Simulation summary

r2SCAN+rVV10 predicts that Ba-substituted polar orthorhombic ZrO2 with Ba on 6.25% of cation sites and 3.12% of the O sites vacant to compensate it ((001) layer under equibiaxial strain of +2%, one Zr30Ba2O62 special quasi-random cell, domain-wall-free switching through Pbcm with oxygen displaced across the cation layers) has a transition-state volume per cation of 34.70 Å^3 and a computed band gap (at the transition state) of 3.67 eV.

r2SCAN+rVV10 predicts that layered hexagonal GaN co-doped with 8.33 cat% Mg and 8.33 cat% Si, held flat (wz (0001) in-plane lattice, ε∥ = -2%, 1 SQS, Ga40Mg4Si4N48) has a V per cation of 21.93 Å^3, an axial ratio c/a of 1.690 and a σ∥ (mean in-plane stress, tensile positive) of -28.0 GPa.

r2SCAN+rVV10 gives rock salt Al0.67Sc0.33N with Zn on 4.17% of the cation sites and Si on 4.17% of the cation sites (stress-free, one quasi-random Al28Sc16Si2Zn2N48 cell) a V per cation of 18.76 Å^3.

r2SCAN+rVV10 gives (Zn, Zr)-codoped w-AlN with Zn on 16.7% and Zr on 16.7% of cation sites (uniform switching path through layered-hexagonal, (0001) film, ε_biax = -3%, one quasirandom Al32Zn8Zr8N48 cell) a transition-state volume per cation of 21.21 Å^3, a lattice parameter ratio c/a of the transition-state structure of 1.607 and a computed band gap (at the transition state) of 2.05 eV.

r2SCAN+rVV10 predicts that (Ca, Ti)-codoped w-AlN with Ca on 16.7% and Ti on 16.7% of cation sites (uniform switching path through layered-hexagonal, (0001) film, ε_biax = -2%, one quasirandom Al32Ca8Ti8N48 cell) has a transition-state volume per cation of 20.45 Å^3, a lattice parameter ratio c/a of the transition-state structure of 1.462 and a computed band gap (at the transition state) of 0.95 eV.

r2SCAN+rVV10 predicts that cation-codoped polar orthorhombic ZrO2 containing Y (6.25% of cation sites) and W (3.12% of cation sites) (σ = 0, Zr29Y2WO64 SQS (one configuration), lowest path found for P reversal of 32 f.u., no constraint on the path) has a transition-state volume per cation of 34.38 Å^3 and a computed band gap (at the transition state) of 3.38 eV.

r2SCAN+rVV10 gives Sn-doped polar orthorhombic ZrO2 (Pca2₁) with Sn on 6.25% of cation sites (in-plane lattice fixed to the polar phase's (001) plane at +2% biaxial strain, most stable orientation of this phase, one Zr30Sn2O64 special quasirandom structure) a V per cation of 34.73 Å^3 and a σ∥ (mean in-plane stress, tensile positive) of 5.2 GPa.

r2SCAN+rVV10 predicts that Lu-substituted polar orthorhombic HfO2 with Lu on 6.25% of cation sites and 1.56% of the O sites vacant to compensate it ((111) film, in-plane biaxial strain +2%, a single quasi-random Hf30Lu2O63 configuration) has a V per cation of 34.14 Å^3, a mean polar displacement of the anions from their fluorite sites of 0.250 Å and a σ∥ (mean in-plane stress, tensile positive) of 6.7 GPa.

r2SCAN+rVV10 gives the wurtzite polymorph of Zn0.67Mg0.33O missing 4.17% of its lattice oxygen with the resulting vacancies uncompensated (unstressed, one Zn32Mg16O46 SQS, uniform polarity inversion across the flat-layer hexagonal state) a transition-state volume per cation of 21.94 Å^3, a lattice parameter ratio c/a of the transition-state structure of 1.272 and a computed band gap (at the transition state) of 1.73 eV.